{"formula": "Ce1 Cl1 Te1", "sg": "P4/nmm", "xc": "r2SCAN+rVV10", "magnetization M [μB/atom]": 0.0}
{"formula": "β-copper diarsenate", "xc": "r²SCAN", "magnetization M [μB/atom]": 0.0}
{"formula": "Ba2MnS3", "sg": "Pnma", "xc": "r2SCAN+rVV10", "magnetization M [μB/atom]": 0.0}
{"formula": "Tl2Co(H2P2O7)2·2H2O", "sg": "P-1", "xc": "r2SCAN+U", "magnetization M [μB/atom]": 0.1}
{"formula": "Cl2 Co2 O4 Sr3", "sg": "I4/mmm", "xc": "r2SCAN+U", "magnetization M [μB/atom]": 0.0}
{"formula": "F6 Pd1 Rh1", "sg": "R-3", "xc": "r²SCAN", "magnetization M [μB/atom]": 0.0}
{"formula": "Ag1 B1 F5", "sg": "P4/n", "xc": "r²SCAN", "magnetization M [μB/atom]": 0.0}
{"formula": "AgInCr4S8 thiospinel", "xc": "r²SCAN", "magnetization M [μB/atom]": 0.9}
{"formula": "K2 Mn2 O15 Si4 Zn4", "sg": "Imm2", "xc": "r2SCAN+U", "magnetization M [μB/atom]": 0.0}
{"formula": "EuHg2", "sg": "P6/mmm", "xc": "r²SCAN", "magnetization M [μB/atom]": 0.0}
{"formula": "Li1 Mn1 O5 P1", "sg": "P-1", "xc": "r2SCAN+U", "magnetization M [μB/atom]": 0.0}
{"formula": "Cu1 O4 Sr1", "sg": "P-1", "xc": "r²SCAN", "magnetization M [μB/atom]": 0.0}
{"formula": "Cu1 Mg1 O2", "sg": "Cmme", "xc": "r²SCAN", "magnetization M [μB/atom]": 0.0}
{"formula": "Cu1 F2 Mo1 O3", "sg": "P21/m", "xc": "r²SCAN", "magnetization M [μB/atom]": 0.0}
{"formula": "Bi1 Cu1 F6", "sg": "R-3", "xc": "r²SCAN", "magnetization M [μB/atom]": 0.0}
{"formula": "Ce2 O2 S1", "sg": "P-3m1", "xc": "r²SCAN", "magnetization M [μB/atom]": 0.4}
{"formula": "MnAl12", "sg": "Im-3", "xc": "r²SCAN", "magnetization M [μB/atom]": 0.0}
{"formula": "CCPSe", "sg": "C2", "xc": "r2SCAN+rVV10", "magnetization M [μB/atom]": 0.3}
{"formula": "Ba2 F8 W1", "sg": "C2/m", "xc": "r2SCAN+U", "magnetization M [μB/atom]": 0.2}
{"formula": "Ir1 O6 Sr4", "sg": "R-3c", "xc": "r²SCAN", "magnetization M [μB/atom]": 0.1}
{"formula": "Ca2 Co1 Cu1 N2", "sg": "Pmmm", "xc": "r²SCAN", "magnetization M [μB/atom]": 0.0}
{"formula": "C-type ferric metaphosphate", "xc": "r2SCAN+U", "magnetization M [μB/atom]": 0.0}
{"formula": "F4 Mn1 Na1", "sg": "P21/c", "xc": "r2SCAN+U", "magnetization M [μB/atom]": 0.7}
{"formula": "cupric molybdate-III", "xc": "r²SCAN", "magnetization M [μB/atom]": 0.0}